CsNaThF6 (Amm2) by DFT-HSE06 → magnetic moment 0.00 μB per atom
Th5Sn3B (P6_3/mcm, hexagonal) by DFT-r2SCAN → magnetic moment 0.00 μB per atom
Mg3Au (P6_3cm, hexagonal) by DFT-r2SCAN → magnetic moment 0.00 μB per atom
Sc2MnFeSi2 (Pmc2_1, orthorhombic) by DFT-r2SCAN → magnetic moment 0.00 μB per atom
TbHO (Pnma) by DFT-PBE (remark: 4f moments left out) → magnetic moment 0.00 μB per atom
EuIr2As2 (I4/mmm, tetragonal) by DFT-PBE → magnetic moment 0.00 μB per atom
Co3F4 (Fd-3m, cubic) by r²SCAN+U (remark: the magnetic order is undecided) → magnetic moment 1.04 μB per atom
Mg2Mo3O11 (P3, trigonal) by DFT-r2SCAN → magnetic moment 0.00 μB per atom
Si(NH3)H2I2 (Pmn2_1, orthorhombic) by r²SCAN+D4 → magnetic moment 0.00 μB per atom
Cs2V2HBr5 (Ama2, orthorhombic) by DFT-r2SCAN → magnetic moment 0.00 μB per atom
CsPtPb4 (I4/mcm, tetragonal) by DFT-r2SCAN → magnetic moment 0.00 μB per atom
LaRh2Pb2 (P4/nmm, tetragonal) by DFT-r2SCAN → magnetic moment 0.00 μB per atom
BaCuNbSe4 (I-4, tetragonal) by r²SCAN+rVV10 → magnetic moment 0.00 μB per atom
Li3CuW2O8 (R-3m) by DFT-r2SCAN → magnetic moment 0.00 μB per atom
GeIrS (P2_1, monoclinic) by DFT-r2SCAN → magnetic moment 0.00 μB per atom
Cs2Cd3Se4 (Ibam, orthorhombic) by DFT-HSE06 → magnetic moment 0.00 μB per atom